Within DFT-PBEsol, manganese fluorotitanate (MnTiF6) (No. 2) (remark: doubtful) is found to have a CBM effective mass of 2.97 m₀.

Within vdW-DF, BaSrMnO4 (No. 107) is found to have a total magnetic moment per atom of 0.00 μB per atom.

AsSb2Se4 (No. 166) was studied in optB86b-vdW (remark: doubtful: it includes the strain energy of another functional's geometry), where its formation energy equals -0.14 eV/atom.

Within DFT-PBEsol, Ag3AuIn8 (Ibam) is found to have a formation energy of -0.09 eV/atom.

Ni4Sn (R-3m) (on the lattice of Cu4Sn) was studied in hybrid DFT (HSE06) (remark: doubtful: the cell isn't fully relaxed), where its density of states N(E) averaged over approximately EF ± 0.2 eV equals 0.439 states/eV per atom, its electron spin polarization in an energy window around EF equals -38.50 % and its largest atomic spin magnetic moment equals 1.105 Bohr magnetons.

NbRhAl5 (No. 123) was studied in SOGGA, where its formation energy equals -0.46 eV/atom.

VPd6In (P4/mmm) (at 5 GPa) was studied in hybrid DFT (HSE06), where its total magnetic moment per atom equals 0.12 μB per atom.

Within DFT (LDA), C7H6ClN3O4S2 (P1) (+1.5% biaxial strain in the (001) plane, other dimensions held) is found to have a computed min. direct gap of 3.468 eV.

Within HSE06+D3(BJ), diphosphorus trisulfide (P2S3) (No. 62) is found to have an absorption edge at α = 10 μm⁻¹ of 2.187 eV, an index of refraction at 193 nm of 1.652 and an Im(ñ) at 193 nm of 2.078.

Within SevenNet-l3i5 (machine-learned potential), Ge3Si3C4 (R3m) is found to have a formation energy of 0.54 eV/atom.

Ti2MoS2Se4 (No. 156) (lattice fixed to that of Nb2MoS2Se4) was studied in hybrid DFT (HSE06), where its computed min. direct gap equals 1.271 eV.

Within rev-vdW-DF2, ZrMo3S8 (Imm2) (-2% biaxial strain in the (010) plane) is found to have an energy relative to the unstrained structure of 11.78 meV per atom and a mean in-plane stress (negative in compression) of -5.053 GPa.

Fe4As3PSe4 (No. 2) (P-1 ordering, 40% unlike pairs) was studied in DFT-PBEsol, where its formation energy equals -0.44 eV/atom.

CoNi3Cu4 (Cmm2) was studied in HISS, where its total magnetic moment per atom equals 0.63 μB per atom.

W2RuCo3 (R-3m) was studied in DFT (r2SCAN), where its average volume per atom equals 12.9 Å3/atom.

Ga3B5N5P3 (No. 156) (lattice fixed to that of Al3B5N5P3) was studied in r2SCAN+D4, where its computed VBM–CBM gap equals 0.00 eV.

C6H16ClN (No. 159) (under 2 GPa) was studied in HSE06+D3(BJ), where its computed min. direct gap equals 7.890 eV.

Within rev-vdW-DF2, ordered GaI0.5Br0.5 (No. 12) is found to have an average volume per atom of 34.9 Å3/atom.

Within hybrid DFT (HSE06), ordered AlP0.5As0.5 (No. 160) is found to have a density of 3.069 g/cc and a ⟨dNN⟩ of 2.392 Å.

TiNi6P (No. 123) was studied in DFT-PBEsol (remark: without LO-TO splitting), where its highest optical phonon frequency at Γ equals 309 cm-1.

Within hybrid DFT (HSE06), MgCdHg2Se4 (No. 2) (+1.2% (010) biaxial strain) is found to have a computed VBM–CBM gap of 2.09 eV.

HgIn4As4S (No. 160) was studied in MACE-MPA-0+D3(BJ) (machine-learned potential), where its minimum optical phonon frequency ω_min at the Γ point (imaginary modes negative) equals 18.46 cm-1.

Within HSE06+BSE, Na2AlGaSSe3 (No. 1) is found to have a refractive index at 589 nm including excitonic effects of 2.498.

Ge3SeTe2 (P3m1) was studied in DFT-PBEsol, where its Hill-averaged shear modulus GH equals 32.77 GPa, its Hill Young's modulus EH equals 79.30 GPa, its second-order elastic constant C11 equals 110.7 GPa, its second-order elastic constant C12 equals 21.54 GPa and its second-order elastic constant C13 equals 27.35 GPa.